| Crystal | Symmetry | Theory | Result |
|---|---|---|---|
| Ti4AlSiN2 | Pmmn, No. 59 | r²SCAN | ΔHf -1.30 eV/atom |
| Y2NS | R-3m, No. 166 | r2SCAN, for the best-conducting or the mean polarisation | photon energy at which the interband ε2 reaches 1 for the best-conducting or the mean polarization 0.60 eV; lowest plasmon resonance energy (max-conductivity or avg. polarization) 2.33 eV |